DFT results

Task: estimate the DFT-r2SCAN result for a Ge dangling bond (backed by two Si and one Ge) with added H near the interface of SiO2 on relaxed Si0.5Ge0.5(001) (1.4 Å into the Si0.5Ge0.5 from interface 1) (remark: one site in one model; a lower structure may be missing; the same calculation in HSE06 missed its lab check).
Answer: reaction energy ΔE of passivation by atom exchange with H2 molecules, for a Fermi level in the middle of the Si0.5Ge0.5 band gap (ΔE < 0 if exothermic) -0.75 eV

Task: estimate the DFT-HSE06 result for Al on Ga's site with added H near the interface of amorphous SiO2 on amorphous InGaZnO4 (model 2) (4.1 Å into the amorphous InGaZnO4 from interface 1) (remark: one site in one model; not checked against measurements).
Answer: ΔE_pass relative to H2 molecules, E_F at mid-gap of a-InGaZnO4 (negative = exothermic) -1.81 eV

Q: What does DFT-r2SCAN give for an N dangling bond (backed by three Ga) with added H near the interface of Si3N4 on the polar faces of Al0.25Ga0.75N (1.0 Å into the Al0.25Ga0.75N from interface 2, the N face, (000-1), of Al0.25Ga0.75N against Si3N4) (remark: one site in one model; a lower structure may be missing; not checked against measurements)?
A: The reaction energy ΔE of passivation by atom exchange with H2 molecules, for a Fermi level in the middle of the Al0.25Ga0.75N band gap (ΔE < 0 if exothermic) is -1.94 eV.

Q: What does DFT-r2SCAN give for an O dangling bond (backed by one Si) with added H near the interface of SiO2 on Si(110) (5.8 Å into the amorphous SiO2 from interface 1) (remark: one site in one model; a lower structure may be missing; the same calculation in HSE06 missed its lab check)?
A: The defect passivation energy with chemical potentials set by H2 molecules (Fermi energy at Si midgap, negative if exothermic) is -2.04 eV.

Q: What does HISS give for a near-interface N dangling-bond defect (N bonded to two Si) with additional H in Si3N4/Si(001) (0.7 Å into the Si from interface 1) (remark: one site in one model; a lower structure may be missing; the same calculation in HSE06 missed its lab check)?
A: The defect passivation energy with chemical potentials set by H2 molecules (Fermi energy at Si midgap, negative if exothermic) is -1.58 eV.

Q: What does DFT-HSE06 give for a Si dangling bond (backed by two O and one Ge) with added H near the interface of SiO2 on Ge(001) (1.1 Å into the amorphous SiO2 from interface 2) (remark: one site in one model; a lower structure may be missing; this method missed its lab check)?
A: The defect passivation energy with chemical potentials set by H2 molecules (Fermi energy at Ge midgap, negative if exothermic) is -0.61 eV.

Task: estimate the DFT-r2SCAN result for tin on the gallium site with added hydrogen near the interface of a-Al2O3 on a-InGa3Zn2O8 (0.7 Å into the amorphous InGa3Zn2O8 from interface 1) (remark: one site in one model; an unsure charge correction; not checked against measurements).
Answer: ΔE_pass relative to H2 molecules, E_F at mid-gap of a-InGa3Zn2O8 (negative = exothermic) -1.46 eV

Task: estimate the HISS result for O vacancy with 2 added H atoms near the amorphous HfO2/amorphous InGa3Zn2O8 interface (6.3 Å into the amorphous InGa3Zn2O8 from interface 1) (remark: one site in one model; a nearby site is lower; a lower state of another sort isn't counted; a lower structure may be missing; the passivant doesn't stay bonded at the defect; the defect moves or rebonds away from this site; includes a wider rearrangement of the stack; not checked against measurements).
Answer: ΔE_pass relative to H2 molecules, E_F at mid-gap of a-InGa3Zn2O8 (negative = exothermic) -4.18 eV

Q: What does HSE06+D3(BJ) give for a near-interface O dangling-bond defect (O bonded to two Al) with additional H in a-Al2O3/monolayer MoS2 (2.0 Å into the amorphous Al2O3 from interface 2) (remark: one site in one model; a lower structure may be missing; a lower state of another sort isn't counted; not checked against measurements)?
A: The passivation reaction energy (negative if exothermic) exchanging atoms with H2 molecules (Fermi level at mid-gap of monolayer MoS2) is -2.44 eV.

Task: estimate the HISS result for an N vacancy with added H near the interface of pseudomorphic Al0.25Ga0.75N on GaN(0001) (1.6 Å into the GaN from interface 1, the Ga face, (0001), of GaN against Al0.25Ga0.75N) (remark: one site in one model; the passivant doesn't stay bonded at the defect; not checked against measurements).
Answer: reaction energy ΔE of passivation by atom exchange with H2 molecules, for a Fermi level in the middle of the GaN band gap (ΔE < 0 if exothermic) -0.02 eV

Q: What does HISS give for O vacancy with 2 added H atoms near the amorphous HfO2/amorphous In2O3 interface (6.5 Å into the amorphous In2O3 from interface 1) (remark: one site in one model; a lower structure may be missing; the passivant doesn't stay bonded at the defect; a nearby site is lower; a lower state of another sort isn't counted; includes a wider rearrangement of the stack; an unsure charge correction; not checked against measurements)?
A: The ΔE_pass relative to H2 molecules, E_F at mid-gap of a-In2O3 (negative = exothermic) is -5.68 eV.

Q: What does r2SCAN+rVV10 give for a regular Sn-Al bond with added H near the interface of amorphous Al2O3 on SnO(001) (0.7 Å into the SnO from interface 1) (remark: one site in one model; the passivant doesn't stay bonded at the defect; the defect moves or rebonds away from this site; not checked against measurements)?
A: The reaction energy ΔE of passivation by atom exchange with H2 molecules, for a Fermi level in the middle of the SnO band gap (ΔE < 0 if exothermic) is 0.27 eV.